{"formula": "ordered Al0.5Ga0.5As", "sg": "No. 115", "xc": "PBE", "lattice constant a [Å]": 4.072, "c-axis length [Å]": 11.48, "volumetric mass density [g/cm³]": 4.304, "mean NN distance [Å]": 2.487, "min. internuclear distance [Å]": 2.483}
{"formula": "Y4P2S3", "sg": "No. 187", "case": "I_S, on 1 of 9 sublattice sites", "xc": "LDA", "lattice constant a [Å]": 8.128, "c-axis length [Å]": 3.748, "average bond length at the dopant site (4 nearest neighbors) [Å]": 2.899, "per-atom volume change ΔV/V0 [%]": 1.896}